Calculated properties

crystal & case & theory & remark & result \\
\hline
the gas-phase reaction MoOCl3 → MoOCl2 + Cl & - & ωB97M-V//PBE0-D3(BJ) & - & bond dissociation enthalpy at 298 K 314.5 kJ/mol; Gibbs energy of reaction at 298 K and 1 bar 276 kJ/mol; Gibbs energy of reaction at 500 K and 1 bar 250 kJ/mol; Gibbs energy of reaction at 700 K and 1 bar 223 kJ/mol \\
the gas-phase reaction SeMe(NCO) → SeMe + NCO & - & PBE0-D3(BJ) & not checked against measurements & bond dissociation enthalpy at 298 K 257.1 kJ/mol; reaction entropy at 298 K and 1 bar 147 J/(mol K) \\
gas-phase reaction Co(iPrCp)2 → Co(iPrCp) + iPrCp & - & ωB97M(2)//PBE0-D3(BJ) & not checked against measurements; far from the other functionals; a ground state's spin is unsure & bond dissociation enthalpy at 298 K 470.9 kJ/mol \\
gas-phase reaction ZnMe2 → ZnMe + Me & - & ωB97M(2)//PBE0-D3(BJ) & the same calculation in ωB97M-V missed its lab check & bond dissociation enthalpy at 298 K 316.0 kJ/mol \\
gas-phase reaction SnEt4 → SnEt3 + Et & - & CCSD(T)//PBE0-D3(BJ) & - & bond dissociation enthalpy at 298 K 274.8 kJ/mol \\
the gas-phase reaction Rh(hfac)(cod) → Rh(cod) + hfac & cod: 1,5-cyclooctadiene, hfac: hexafluoroacetylacetonato & ωB97M(2)//PBE0-D3(BJ) & not checked against measurements & bond dissociation enthalpy at 298 K 484.5 kJ/mol \\
gas-phase reaction Sr(Me-amd)2 → Sr(Me-amd) + Me-amd & Me-amd: N,N'-dimethylacetamidinato & PBE0-D3(BJ) & not checked against measurements & bond dissociation enthalpy at 298 K 376.7 kJ/mol; reaction entropy at 298 K and 1 bar 191 J/(mol K) \\
the gas-phase reaction Co(CO)2(NO)(thf) → Co(CO)(NO)(thf) + CO & thf: tetrahydrofuran & ωB97M(2)//PBE0-D3(BJ) & this method missed its lab check; the functionals disagree widely & bond dissociation enthalpy at 298 K 165.4 kJ/mol \\
gas-phase reaction SnMe3(acac) → SnMe2(acac) + Me & acac: acetylacetonato & PBE0-D3(BJ) & - & bond dissociation enthalpy at 298 K 268.9 kJ/mol; reaction entropy at 298 K and 1 bar 160 J/(mol K) \\
the gas-phase reaction CoCl2(PH3) → CoCl2 + PH3 & - & CCSD(T)//PBE0-D3(BJ) & - & bond dissociation enthalpy at 298 K 58.7 kJ/mol \\
gas-phase reaction AlH3(thf) → AlH3 + THF & thf: tetrahydrofuran & r²SCAN-D4//PBE0-D3(BJ) & this method missed its lab check & bond dissociation enthalpy at 298 K 107.4 kJ/mol \\
gas-phase reaction MnEt(CO)5 → MnEt(CO)4 + CO & - & PBE0-D3(BJ) & this method missed its lab check & bond dissociation enthalpy at 298 K 102.3 kJ/mol; reaction entropy at 298 K and 1 bar 142 J/(mol K) \\
the gas-phase reaction InCp → In + Cp & - & CCSD(T)//PBE0-D3(BJ) & not checked against measurements; spin-orbit coupling is treated only roughly & bond dissociation enthalpy at 298 K 314.3 kJ/mol \\
gas-phase reaction Ru(CO)4(N2) → Ru(CO)3(N2) + CO & - & CCSD(T)//PBE0-D3(BJ) & - & bond dissociation enthalpy at 298 K 105.0 kJ/mol \\
the gas-phase reaction SeHMe → SeH + Me & - & ωB97M-V//PBE0-D3(BJ) & - & bond dissociation enthalpy at 298 K 261.2 kJ/mol; Gibbs energy of reaction at 298 K and 1 bar 222 kJ/mol; Gibbs energy of reaction at 500 K and 1 bar 195 kJ/mol; Gibbs energy of reaction at 700 K and 1 bar 167 kJ/mol \\
gas-phase reaction GaH2(NH2) → GaH2 + NH2 & - & PBE0-D3(BJ) & not checked against measurements & bond dissociation enthalpy at 298 K 381.1 kJ/mol; reaction entropy at 298 K and 1 bar 156 J/(mol K) \\
gas-phase reaction GeCl3Br → GeCl2Br + Cl & - & CCSD(T)//PBE0-D3(BJ) & - & bond dissociation enthalpy at 298 K 366.6 kJ/mol \\
gas-phase reaction Ag(C5Me5) → Ag + C5Me5 & - & CCSD(T)//PBE0-D3(BJ) & not checked against measurements & bond dissociation enthalpy at 298 K 128.2 kJ/mol \\
gas-phase reaction Zr(OMe)3(OtBu) → Zr(OMe)2(OtBu) + OMe & - & CCSD(T)//PBE0-D3(BJ) & not checked against measurements & bond dissociation enthalpy at 298 K 472.6 kJ/mol \\
the gas-phase reaction VCl3(OEt) → VCl3 + OEt & - & CCSD(T)//PBE0-D3(BJ) & not checked against measurements; the program warned about an electronic state & bond dissociation enthalpy at 298 K 354.4 kJ/mol \\
gas-phase reaction HfCl3(NSi2H6) → HfCl3 + NSi2H6 & NSi2H6: disilylamido & r²SCAN-D4//PBE0-D3(BJ) & not checked against measurements & bond dissociation enthalpy at 298 K 458.2 kJ/mol \\
gas-phase reaction Sc(NCO)3 → Sc(NCO)2 + NCO & - & PBE0-D3(BJ) & not checked against measurements & bond dissociation enthalpy at 298 K 502.3 kJ/mol; reaction entropy at 298 K and 1 bar 170 J/(mol K) \\
gas-phase reaction AlF3(SMe2) → AlF3 + Me2S & - & ωB97M-V//PBE0-D3(BJ) & this method missed its lab check & bond dissociation enthalpy at 298 K 124.0 kJ/mol; Gibbs energy of reaction at 298 K and 1 bar 80 kJ/mol; Gibbs energy of reaction at 500 K and 1 bar 49 kJ/mol; Gibbs energy of reaction at 700 K and 1 bar 19 kJ/mol \\
gas-phase reaction CrF2 → CrF + F & - & ωB97M(2)//PBE0-D3(BJ) & - & bond dissociation enthalpy at 298 K 505.5 kJ/mol \\